DFT results

trigonal Sc3Ni2Cu (space group P-3m1), (0001) biaxial strain, ε = -0.8% by r2SCAN -> mean density of states in a window of roughly ±0.4 eV centred on EF 0.657 states/eV per atom, ΔE vs. the undeformed cell 1.251 meV atom⁻¹, average in-plane stress (tensile positive) -1.533 GPa
rhombohedral Sr4Pd2Au (space group R-3m), 50% unlike-species pairs, R-3m ordering by r2SCAN -> mass density 5.956 g/cm^3, mean nearest-neighbour distance 3.204 Å, a 5.295 Å, c-axis length 52.38 Å